Q: What does r2SCAN+rVV10 give for bis(cyclopentadienyl)cobalt adsorbed on a full inhibitor layer of acetylacetone (enol) (bound by Hacac → C5H7O2* + ½ H2; 2.7 per nm²), less one molecule per cell, on bare (111) face of copper (1.48 nm² cell)?
A: The shortest distance from the molecule's C to the surface's Cu is 2.64 Å, the precursor Co height relative to the top of the undisturbed layer (highest heavy atom) is 0.9 Å and the net charge of the adsorbed molecule by Bader charge analysis is 0.20 e.